Within vdW-DF2, the (110) surface of Mg3Au4Zn [P4/mmm] (11.5 Å film) (remark: doubtful) is found to have a N(E) within ~0.2 eV of E_F of 0.359 states/eV per atom. Within r²SCAN, TiTe [P4/nmm, tetragonal] is found to have a N(E) within ~0.2 eV of E_F of 0.637 states/eV per atom and a mean magnitude of the group velocity on the Fermi surface of 2.363 10⁵ m/s. Within GGA-PBEsol, Ag5In3 [Amm2, orthorhombic] is found to have a N(E) within ~0.4 eV of E_F of 0.263 states/eV per atom and an enthalpy of mixing ΔH_mix with respect to pure P63/mmc silver and P63/mmc indium of -55.17 meV atom⁻¹. Within GGA-PBEsol, a Mg substitutional on Ti in TiSi2 [P3212, trigonal] (1 in 9) is found to have a N(E) within ~0.4 eV of E_F of 0.414 states/eV per atom. A neutral O interstitial in CrMgO4 [C2/m, monoclinic] (24-atom cell, from the pure elements) was studied in r²SCAN, where its E_f equals 1.63 eV. Within GGA-PBEsol, the (11-20) surface of LaAuSn [P63mc] (7.1 Å film) is found to have a N(E) within ~0.2 eV of E_F of 0.808 states/eV per atom. A neutral Mo vacancy (next to 1 Mo and 7 Nb) in Nb4Mo5 [P-3m1] (36-atom cell) was studied in r²SCAN, where its avg. 1NN radial relaxation around the defect (+ outward, − inward) equals -0.050 Å and its largest displacement of a host atom equals 0.075 Å. Within r²SCAN, the Zn3Ca2Sr2(0001) surface [R-3m, rhombohedral] (8.8 Å film) is found to have a N(E) within ~0.2 eV of E_F of 0.738 states/eV per atom. Within r²SCAN+SOC, the AcCN2F(010) surface [P21/m, monoclinic] (8.2 Å film) (remark: doubtful: it includes the strain energy of another functional's geometry) is found to have a surface energy of 0.72 J/m2. Within GGA-PBEsol, a (001) slab of AlGa2Au3 (about 10 Å thick ({001} on the underlying tetragonal axes), with Pt for the outermost Au) is found to have a work function Φ of 4.70 eV. A Mn substitutional on Y in Y2C3N6 [C2/m, monoclinic] (1 in 6) was studied in r²SCAN, where its substitution energy E_sub equals 5.91 eV. Within GGA-PBEsol, the In3Rh2Sc3(10-10) surface [P-62m, hexagonal] (6.4 Å film) is found to have a surface energy of 1.65 J/m2.